First-principles data

According to ωB97M-V//ωB97X-D3(BJ), the gas-phase dissociative ionization e⁻ + Ir(Me-amd)(CO)2 → Ir(CO)2⁺ + Me-amd + 2 e⁻ (Me-amd: N,N'-dimethylacetamidinato) (remark: not checked against measurements; a ground state's spin is unsure) has a thermodynamic threshold (T = 0 K) of 12.66 eV.
At the PBE0-D3(BJ)//ωB97X-D3(BJ) level, the gas-phase dissociative ionization e⁻ + Ir(thd)(CO) → Ir(CO)⁺ + thd + 2 e⁻ (thd: 2,2,6,6-tetramethyl-3,5-heptanedionato) (remark: not checked against measurements) shows a thermodynamic threshold (T = 0 K) of 12.27 eV.
According to CCSD(T)//ωB97X-D3(BJ), the gas-phase DI channel e⁻ + SnCl2Br2 → 2e⁻ + SnCl2Br⁺ + Br (remark: not checked against measurements) has a thermodynamic threshold (T = 0 K) of 11.51 eV.
According to ωB97M-V//ωB97X-D3(BJ), the gas-phase dissociative electron attachment e⁻ + GaMe2Br → GaMeBr⁻ + CH3 (remark: not checked against measurements) has a thermodynamic threshold (T = 0 K) of 1.17 eV.